the aqueous cleavage of the Ge-Si bond of GeH3-SiH3 (a cluster model of SiGe) by HF2⁻ with NH4⁺ (3 further explicit waters, etchant at 1 mol/L, its parts already together, direct path with no adduct) was studied in PBE0-D3(BJ)/SMD//B3LYP-D4 (remark: this method missed its lab check; ωB97M-V's barriers for Ge and SiGe are far above those from measured etch rates), where its Gibbs free energy of activation ΔG‡ at 25 °C for the greatest climb from the reactants or any previously reached minimum equals 163.0 kJ mol⁻¹ and its decadic logarithm of the Eyring–Polanyi rate per bond in s⁻¹ at 25 °C with the pre-formed etchant complex at 1 mol dm⁻³ equals -15.8. Within PBE0-D3(BJ)/SMD//B3LYP-D4, water-induced Ge–Si bond scission in aqueous Ge(SiH3)(OH)2-SiH3 (a molecular model of SiGe) (no-adduct direct mechanism, +1 explicit H2O, neat water) (remark: this method missed its lab check; ωB97M-V's barriers for Ge and SiGe are far above those from measured etch rates) is found to have a Gibbs free energy of activation ΔG‡ at 25 °C for the greatest climb from the reactants or any previously reached minimum of 161.5 kJ mol⁻¹ and a log10 of the per-bond transition state theory rate in s⁻¹ at 25 °C in pure H2O of -15.5. Within LC-ωPBE-D3(BJ)/SMD//B3LYP-D4, the aqueous cleavage of the Si-Si bond of SiHF2-SiH3 (a cluster model of silicon) by HF with H3O⁺ (3 further explicit waters, etchant at 1 mol/L, its parts already together, associative path) (remark: this method missed its lab check) is found to have a Gibbs free energy of activation ΔG‡ at 25 °C for the greatest climb from the reactants or any previously reached minimum of 130.4 kJ mol⁻¹ and a decadic logarithm of the Eyring–Polanyi rate per bond in s⁻¹ at 25 °C with the pre-formed etchant complex at 1 mol dm⁻³ of -10.1. Within r2SCAN-D4/SMD//B3LYP-D4, H3PO4 attack on a SiF3-OSiH3 cluster representing SiO2 with Si–O bond rupture in aqueous medium (associative attack at 1 molar etchant, with 6 more water molecules included explicitly) (remark: this method missed its lab check) is found to have a Gibbs free energy of activation ΔG‡ at 25 °C for the greatest climb from the reactants or any previously reached minimum of 39.2 kJ mol⁻¹ and a log10 of the Eyring rate constant per bond (s⁻¹) at 25 °C and 1 M etchant of 5.9. the breaking of the silicon-silicon bond in SiH2(SiH3)-SiH3 (a molecular model of silicon) by the HF2⁻ ion in water (explicit solvation by 2 further H2O, 1 mol dm⁻³ etchant, associative mechanism as an alternative to the lowest route found) was studied in ωB97M-V/SMD//B3LYP-D4 (remark: this method missed its lab check), where its Gibbs free energy of activation ΔG‡ at 25 °C for the greatest climb from the reactants or any previously reached minimum equals 105.1 kJ mol⁻¹. Within r2SCAN-D4/SMD//B3LYP-D4, the aqueous oxidation of the Si-H bond of Si(SiH3)(OH)2-H (a cluster model of silicon) by H2O2 with HCl (3 additional explicit solvent waters, etchant standard state 1 mol/L, etchant pieces together from the start, non-lowest alternative, single-step oxidation) (remark: this method missed its lab check) is found to have a Gibbs free energy of activation ΔG‡ at 25 °C for the greatest climb from the reactants or any previously reached minimum of 59.0 kJ mol⁻¹. the aqueous cleavage of the Si-O bond of Si(OH)-O at a corner of the cube Si8O12, whose other corners bear H (a cluster model of SiO2) by HF (associative attack at 1 molar etchant, with 3 more water molecules included explicitly) was studied in ωB97M-V/SMD//B3LYP-D4 (remark: this method missed its lab check), where its Gibbs free energy of activation ΔG‡ at 25 °C for the greatest climb from the reactants or any previously reached minimum equals 62.2 kJ mol⁻¹, its log10 of the Eyring rate constant per bond (s⁻¹) at 25 °C and 1 M etchant equals 1.9 and its log10 of the dilute-limit bimolecular TST rate constant per bond in M⁻¹ s⁻¹ at 25 °C equals 1.9. the aqueous oxidation of the Si-H bond of Si(GeH3)2(SiH3)-H (a cluster model of SiGe) by H2O2 (3 further explicit waters, etchant at 1 mol/L, an alternative to the lowest path found, one-step oxidation) was studied in ωB97M-V/C-PCM//B3LYP-D4 (remark: this method missed its lab check), where its Gibbs free energy of activation ΔG‡ at 25 °C for the greatest climb from the reactants or any previously reached minimum equals 153.8 kJ mol⁻¹. scission of the Ge–O linkage in Ge(GeH3)(OH)2–OGeH3 (cluster representing the native oxide on Ge) by HCl in water (3 more waters included explicitly, 1 mol dm⁻³ etchant with its components already associated, proceeds associatively) was studied in ωB97M-V/C-PCM//B3LYP-D4 (remark: this method missed its lab check), where its Gibbs free energy of activation ΔG‡ at 25 °C for the greatest climb from the reactants or any previously reached minimum equals 13.6 kJ mol⁻¹ and its decadic logarithm of the Eyring–Polanyi rate per bond in s⁻¹ at 25 °C with the pre-formed etchant complex at 1 mol dm⁻³ equals 10.4. H3PO4-mediated hydrolytic cleavage of the Si–Si bond of the silicon model cluster Si(SiH3)2F-SiH3 in water (associative attack at 1 molar etchant, with 3 more water molecules included explicitly) was studied in ωB97M-V/C-PCM//B3LYP-D4 (remark: this method missed its lab check), where its Gibbs free energy of activation ΔG‡ at 25 °C for the greatest climb from the reactants or any previously reached minimum equals 117.0 kJ mol⁻¹ and its log10 of the Eyring rate constant per bond (s⁻¹) at 25 °C and 1 M etchant equals -7.7. Within ωB97M-V/C-PCM//B3LYP-D4, aqueous acid attack by H3O⁺ on cluster-modeled SiGe (GeH2(OH)-SiH3) with hydrolytic Ge-Si bond rupture (3 additional explicit water molecules, 1 M etchant, direct pathway without adduct formation) (remark: this method missed its lab check; probably too high, as the hydronium must stay beside the bond; ωB97M-V's barriers for Ge and SiGe are far above those from measured etch rates) is found to have a Gibbs free energy of activation ΔG‡ at 25 °C for the greatest climb from the reactants or any previously reached minimum of 213.0 kJ mol⁻¹ and a log10 of the Eyring rate constant per bond (s⁻¹) at 25 °C and 1 M etchant of -24.5. Si(OH)3-Si(SiH3)2GeH3 as a SiGe cluster model, Si-Si bond oxidized by HO2⁻(aq) (3 more waters included explicitly, 1 mol dm⁻³ etchant, oxidation proceeds stepwise) was studied in PBE0-D3(BJ)/SMD//B3LYP-D4 (remark: this method missed its lab check), where its Gibbs free energy of activation ΔG‡ at 25 °C for the greatest climb from the reactants or any previously reached minimum equals 45.5 kJ mol⁻¹ and its log10 of the Eyring rate constant per bond (s⁻¹) at 25 °C and 1 M etchant equals 4.8.